Computed values

When a neutral tungsten vacancy (site 2 of 6) in ZrTaW14 (Cmmm) (32-atom cell, from the pure elements) is calculated with SevenNet-0 (machine-learned potential), the defect formation enthalpy ΔHf is 2.76 eV. When a neutral tungsten vacancy (next to 2 Ge and 8 Si) in W3MoGeSi7 (Imm2) (36-atom cell, from the pure elements) is calculated with PET-OMat-S (machine-learned potential), the defect formation enthalpy ΔHf is 3.04 eV.